Computed values

Formula, Symmetry, Case, Method, Maximum first-shell Cu–neighbour separation r_max [angstrom], out-of-plane strain ε⊥ for the (001) orientation [%]
CuC₅N₃H₄S, "P2₁, monoclinic", -1% biaxial strain in the (001) plane, PBE+D3(BJ), 1.981, 1.255